At the r2SCAN+rVV10 shifted to the HSE06 gap level, K$_{2}$LaP$_{2}$S$_{7}$ (P2$_{1}$/c, #14) shows a static refractive index n(0) of 2.15, an electronic dielectric constant of 4.64, a RI at 589 nm of 2.24, a Δn (long-wavelength limit) of 0.102, a birefringence value (Δn) at λ = 589 nm of 0.120 and an Abbe number of 18.
At the r²SCAN level, intermetallic La$_{2}$Ni$_{5}$Al$_{5}$ (Pm, #6) shows a La-5d N(E$_{F}$) per eV per La atom of 0.81, a La-4f N(E$_{F}$) per eV per La atom of 0.067, a Ni-3d N(E$_{F}$) per eV per Ni atom of 0.59 and an Al-3p N(E$_{F}$) per eV per Al atom of 0.39.
According to r2SCAN+U, cobalt platinum iridium oxide (CoPtIrO$_{6}$) (P-31c, #163) has an Ir–O nearest-neighbor distance of 1.94 angstrom, a Pt–O nearest-neighbor distance of 2.00 angstrom and a Co–O nearest-neighbor distance of 2.11 angstrom.
According to r²SCAN, chromium cobalt zinc carbide (CrCo$_{2}$ZnC) (P4/mmm, #123) has an ε″ (interband, 3 eV) of 11 and an ε″ (interband, 5 eV) of 8.1.
According to r²SCAN, intermetallic Ba$_{2}$PtAu$_{3}$ (Pmm2, #25) has a reflectance at a wavelength of 450 nm of 40 %, a reflectance at a wavelength of 550 nm of 38 %, a reflectance at a wavelength of 633 nm of 39 % and a reflectance at a wavelength of 650 nm of 39 %.
At the r2SCAN+rVV10 level, C18H32O22Y2 (P-1) shows an E above hull of 125 meV/atom, a cohesion energy of 4.79 eV/atom and a mass density of 1.83 g/cm^3.
At the r²SCAN level, HgZnGeS$_{4}$ (I-4, #82) shows an E above hull of 30 meV/atom, a cohesion energy of 3.01 eV/atom, a mass density of 4.92 g/cm^3 and a SOC-corrected formation energy of -0.497 eV/atom.
At the r²SCAN level, strontium cobalt gallium boride (SrCo$_{2}$Ga$_{2}$B) (P4/mmm, #123) shows a boron electric field gradient (V$_{zz}$) of 1.88 ×10²¹ V/m², an electric field gradient asymmetry η at the boron nucleus of 0.00, an absolute value of eQV_zz/h at the boron nucleus of 1.84 MHz and a maximum boron nuclear quadrupole resonance (NQR) frequency of 0.922 MHz.
At the r2SCAN+rVV10 level, ordered Y$_{2}$Te$_{0.5}$Se$_{2.5}$ (C2/m, #12) shows a Bader volume averaged over Y sites of 15.7 Å³, a Bader volume averaged over Te sites of 38.3 Å³ and a Bader volume averaged over Se sites of 39.3 Å³.
According to r2SCAN+rVV10, C$_{12}$H$_{10}$O$_{16}$Tb$_{2}$ (P-1, #2) has a stiffness coefficient c$_{24}$ of 31.0 GPa, a stiffness coefficient c$_{25}$ of -1.6 GPa, a stiffness coefficient c$_{26}$ of 20.3 GPa, a stiffness coefficient c$_{34}$ of -8.5 GPa, a stiffness coefficient c$_{35}$ of -18.3 GPa and a stiffness coefficient c$_{36}$ of 7.5 GPa.
At the r²SCAN level, sodium gallium tungsten oxide (NaGaW$_{2}$O$_{8}$) (P2/c, #13) shows an E above hull of 0.0 meV/atom, a cohesion energy of 5.84 eV/atom, a mass density of 7.05 g/cm^3 and a SOC-corrected formation energy of -2.281 eV/atom.
According to r²SCAN, NaBeF$_{3}$ (sodium trifluoroberyllate) (C2/c, #15) has an electron m* (∥ c) of 0.61 m_0, an electron effective mass along [010] of 0.62 m_0 and an effective mass of electrons normal to the (100) plane of 0.63 m_0.